wurtzite AlN (space group P6$_{3}$mc), B$_{\mathrm{Al}}$-Y$_{\mathrm{Al}}$, charge -1, spin 1/2, about Cs symmetry, nucleus: Al with 4 N at 1.88 to 1.92 Å and 1 B at 2.39 Å, 2.39 Å from the atom with the most spin, mean of 2 alike
functional: PBEsol on HSE06 geometries
remark: the isotropic part lacks core polarization
isotropic ²⁷Al HFCC: 1.28 MHz
²⁷Al anisotropic hyperfine constant b (A∥ = a + 2b): 7.10 MHz

(101) α-cristobalite SiO$_{2}$ bearing 4.9 NH$_{2}$ groups per nm², etch step (*O)3Si(NH2) + HF(g) + NH3(g) → (*O)3SiF + NH3(g) + NH3(g) (HF replacing NH2, with NH3 as the proton's relay), in-plane cell area of 1.63 nm²
functional: HSE06-D3(BJ)//r2SCAN+rVV10
remark: the surface is metastable, as it has a lower form
calculated band gap of the thin slab before the reaction step, including surface states: 6.05 eV
highest occupied orbital energy of the initial slab on the absolute vacuum scale: -6.70 eV
slab LUMO energy vs. vacuum before the reaction step: -0.64 eV
calculated E$_{g}$ (thin slab with surface states, after the step, any gaseous product desorbed): 5.91 eV
highest occupied orbital energy ε$_{HOMO}$ of the slab relative to E$_{vac}$ (post-step, any volatile product removed): -6.61 eV
vacuum-aligned lowest unoccupied level of the product slab, free of gaseous products: -0.70 eV

bare GaAs(110), surface Ga atom (bonded to 3 As, and to N of the adsorbate; 0.4 Å below the adsorbate-free surface's top heavy atom) beside intact adsorbed N2H4, coverage 0.74 per nm²
functional: HSE06 ΔSCF on r2SCAN+rVV10 geometries
remark: its lab check passed, but had no case like this
Ga 2p3/2 core-level shift with respect to the substrate line: 0.05 eV

Zr impurity at the Σ7 (321)[-111] symmetric tilt grain boundary of face-centered cubic Rh, substitutional at the most open Rh site, one solute per 0.81 nm²
functional: r²SCAN
remark: this method missed its lab check
segregation energy ΔE$_{seg}$ from a bulk Rh substitutional site (negative if bound): -0.40 eV

reaction Ru(chd)(CO)3* → Ru(cyclo[CH2CHCHCHCHCH])(CO)3* + H* on Al-terminated RuAl(100) precovered with 1.9 CH3CH(CH2)CH3 per nm², 1.61 nm² cell, chd: 1,3-cyclohexadiene
functional: optB88-vdW//rev-vdW-DF2
remark: the same calculation in rev-vdW-DF2 missed its lab check on clean surfaces' barriers; any barrier to entering the layer is left out
apparent activation barrier, referenced to the gas-phase reactant: -0.52 eV

amorphous InGaZnO_x (In/Ga/Zn molar ratio 1/3/6), O atom (bonded to 2 In, 1 Ga and 1 Zn; 2.96 Å from the defect) at an O vacancy holding one H (charge +1; as H on metal; the missing O was bonded to 3 In and 1 Zn; nearest metals In at 2.2 Å, In at 2.5 Å, Zn at 2.5 Å, In at 2.5 Å and In at 3.0 Å)
functional: r²SCAN
remark: such values missed their lab check; a learned potential made the glass
¹⁷O NMR quadrupolar coupling parameter C_Q: 1.95 MHz
η$_{Q}$: 0.20

hydroxylated monoclinic HfO$_{2}$(-111) surface (2.3 terminal OH/nm², 2.3 bridging OH/nm²), surface Hf atom (bonded to 6 O; 2.1 Å below the adsorbate-free surface's top heavy atom) beside reacted Ta(NtBu)(NEt2)3 (turned into C16H40N4Ta (with H from the slab, on O)), adsorbate coverage of 0.57 per nm²
functional: r2SCAN ΔSCF on r2SCAN+rVV10 geometries
remark: its lab check passed, but had no case like this; other products may be lower; less sure for a transition metal in a compound
Hf 4f7/2 CLS in the initial-state approximation, relative to the substrate peak: 0.15 eV

RuSi (space group Pm-3m), V migration by the interstitial mechanism
functional: PBEsol on r2SCAN geometries
remark: not checked against measurements
ΔE (true interstitial − most stable form, on a host atom's site): 0.03 eV

otherwise clean AlSb(110), reaction PH3(g) + CH3* → PH2* + CH4(g) (exchange with a surface group; the molecule's H atom bonds to the surface group's C atom, and the rest of the molecule stays on the surface) at a surface Al atom, a neighbouring Sb bears H, 1.61 nm² cell
functional: transition-state theory on RPBE//r2SCAN+rVV10
remark: not checked against measurements; the barrier may be largely the molecule's release from another site
log10 of the number of barrier crossings per second per free site from the gas at 1 Torr, 400 °C: -4.8
log10 of the number of barrier crossings per second per free site from the gas at 1 Torr, 550 °C: -3.6
log10 of the number of barrier crossings per second per free site from the gas at 1 Torr, 700 °C: -2.7
log10(k/s⁻¹) from the adsorbed state at 400 °C: 2.4
log10(k/s⁻¹) from the adsorbed state at 550 °C: 4.1
log10(k/s⁻¹) from the adsorbed state at 700 °C: 5.3

HfZrO4 (space group Pc), Sb on Hf's site, net spin 1 μB at charge -2 and 0 μB at charge -3, in a metastable form at charge -3
functional: DD-r2SCAN
remark: one charge is never the lowest (negative U); the same atoms are lower as another defect; such values missed their lab check
E(q = -2, R$_{eq}$ of q = -3) − E(q = -2, R$_{eq}$ of q = -2): 1.22 eV
Huang–Rhys factor in charge state -2, starting from the geometry of charge state -3: 37
effective phonon energy ħΩ in charge state -2, along the -2/-3 configuration coordinate: 28 meV
effective phonon energy ħΩ in charge state -3, along the -2/-3 configuration coordinate: 21 meV

Si2 Zr1 (space group Cmcm), vacancy-mediated migration of Mo, Zr-site substitution with a V_Zr partner, c < a < b setting, rich conditions bounded by elemental references or zero vacancy formation energy, other phases neglected
functional: PBEsol on r2SCAN geometries
remark: the same calculation in r2SCAN missed its lab check; an upper bound; diffusion in real samples may be far faster
diffusion activation energy at the equilibrium vacancy concentration under Zr-rich conditions: 8.13 eV
diffusion activation energy at the equilibrium vacancy concentration under Si-rich conditions: 5.85 eV

zinc-blende BN, Be$_{\mathrm{B}}$-Si$_{\mathrm{B}}$, charge 0, Cs symmetry, atom: the defect's Be, with 4 N as neighbours
functional: PBEsol at r2SCAN's lattice
highest single-atom vibrational wavenumber with all other atoms frozen: 880 cm-1

amorphous In2O3, In atom (bonded to 6 O at 2.10 to 2.22 Å), defect-free, quenched sample 7
functional: r2SCAN with semicore states
remark: such values missed their lab check, which had only other elements; a learned potential made the glass
¹¹⁵In C_Q: 145 MHz

NH$_{2}$ on fluorinated anatase TiO$_{2}$(001) with on-top F at 4.7 nm⁻², undissociated, 0.78 molecules/nm²
functional: r2SCAN+rVV10
remark: not checked against measurements; the real surface's reconstruction is left out
adsorbate binding energy E$_{b}$ (more negative = stronger binding): -1.10 eV

NbN (space group P-6m2), Be migration by the vacancy mechanism, on Nb's site, paired with a vacancy of Nb
functional: PBEsol on r2SCAN geometries
remark: the same calculation in r2SCAN missed its lab check
diffusion activation energy at constant vacancy concentration: 1.56 eV

Ge-Ge bond oxidation by aqueous H$_{2}$SO$_{5}$ in wet etching of germanium (modeled as a Ge(GeH$_{3}$)$_{2}$(OH)-GeH$_{3}$ cluster), 3 extra waters included explicitly, relative to the preassociated etchant at 1 M, single-step oxidation path
functional: ωB97M-V/C-PCM//B3LYP-D4
remark: this method missed its lab check; probably too high, as this functional overestimates saddles with a long O-O bond
activation Gibbs energy ΔG‡ with respect to separated reactants, 2 Ge–O bonds forming as Ge–Ge and O–O bonds break, with H transfer, 25 °C: 117.9 kJ/mol

non-crystalline In-Ga oxide of metal composition In:Ga = 2:1, O atom (bonded to 3 In and 1 Ga; 2.30 Å from the defect) at an O vacancy (charge 0; the missing O was bonded to 2 In and 1 Ga; nearest metals In at 1.7 Å, In at 1.9 Å, Ga at 2.0 Å, In at 3.6 Å and In at 3.8 Å)
functional: r²SCAN
remark: not checked against measurements; a learned potential made the glass; with the core hole its sign may differ
initial-state contribution to the O 1s binding energy shift from the average over O atoms in the defect-free film: 0.34 eV
initial-state ΔBE(O 1s) vs. the same atom without the defect: -0.01 eV

non-crystalline Ga-Zn oxide of metal composition Ga:Zn = 1:5, O atom (bonded to 2 Ga and 1 Zn at 1.83 to 2.01 Å), melt-quench model no. 3, without defects
functional: r2SCAN with semicore states
remark: such values missed their lab check; a learned potential made the glass
¹⁷O NMR quadrupolar coupling parameter C_Q: 5.12 MHz

amorphous In-Ga-Zn oxide (In:Ga:Zn = 2:1:3), O atom (neighbours Zn at 1.88 Å (which has 4 O), Zn at 1.91 Å (4 O), Zn at 1.93 Å (4 O); 2.98 Å from the defect) at an O vacancy (charge 0; the missing O was bonded to 2 In, 1 Ga and 1 Zn; nearest metals In at 2.3 Å, In at 2.4 Å, Zn at 2.5 Å, Ga at 3.0 Å and Zn at 3.2 Å), 1 eV broadening, energy scale calibrated to ZnO's measured peak
functional: r2SCAN with half a core hole
remark: not checked against measurements; a learned potential made the glass
O K-edge absorption intensity at the top of peak 1 of 2 (as a cross section): 1.36 Mb
O K-edge absorption cross section at the 2nd of 2 peaks: 0.58 Mb

a Ge dangling bond (backed by three Ge) with added Cl near the interface of HfO2 on Ge(001), 0.4 Å into the Ge from interface 1, the upper (001) face of Ge against HfO2
functional: HISS
remark: one site in one model; shallow levels aren't counted; a lower structure may be missing
single stable charge state over the full range of E$_{F}$ in the Ge gap: 0.00 e

reaction Ir(Me-amd)(CO)2* → Ir(CO)2* + Me-amd* on Ir(111) precovered with 5.6 NH per nm², 1.61 nm² cell, Me-amd: N,N'-dimethylacetamidinate
functional: RPBE//rev-vdW-DF2
remark: the layer has a lower arrangement that the search missed; the layer rearranges into a higher form than its reference, and a lower one may exist; the search may have missed a lower arrangement of the layer; the reactant is unbound in this method, so this means little
activation energy (E$_{a}$) relative to the adsorbed reactant state: 0.28 eV

amorphous InGaZnO_x (In/Ga/Zn molar ratio 5/1/6), O atom (neighbours Ga at 1.91 Å (which has 3 O), In at 2.10 Å (5 O), In at 2.20 Å (5 O); 3.1 Å from the defect) at an O vacancy with one H 2.0 Å away (charge -1; as H on metal; the missing O was bonded to 1 In, 1 Ga and 1 Zn; the metals nearest to the vacant site are Zn at 1.6 Å, Ga at 1.7 Å, In at 2.3 Å, Zn at 3.4 Å and In at 3.4 Å)
functional: HSE06 ΔSCF on r2SCAN geometries
remark: not checked against measurements; a learned potential made the glass; it may ionize in a larger cell; metals trap two of the electrons, and in HSE06 such forms are almost never as stable as charge +1; without the cell's charged background, about 0.2 eV higher per unit of positive charge
O 1s XPS binding energy shift vs. the mean over O atoms in the defect-free film: -0.68 eV

H-abstraction step Mo((CH$_{3}$)$_{3}$CN)2(N(CH$_{3}$)$_{2}$)2* → Mo(CH$_{3}$C(CH$_{2}$)(CH$_{3}$)N)((CH$_{3}$)$_{3}$CN)(N(CH$_{3}$)$_{2}$)2* + H* on Mo(110) with a CO precoverage of 4.6 per nm², A = 1.75 nm²
functional: rev-vdW-DF2
remark: this method missed its lab check on clean surfaces' barriers
activation energy (E$_{a}$) relative to the adsorbed reactant state: 0.70 eV
transition-state energy relative to that on the clean surface, both referenced to the gas phase: -0.08 eV

the gas-phase protolysis TaHF4 + H2 → TaH2F3 + HF
functional: transition-state theory with Eckart tunneling on ωB97M-V//ωB97X-D3(BJ)
remark: this method missed its lab check on rates
common logarithm of the limiting high-pressure reaction probability per collision at 100 °C: -25.7
common logarithm of the limiting high-pressure reaction probability per collision at 200 °C: -21.0
common logarithm of the limiting high-pressure reaction probability per collision at 300 °C: -17.9
common logarithm of the limiting high-pressure reaction probability per collision at 400 °C: -15.7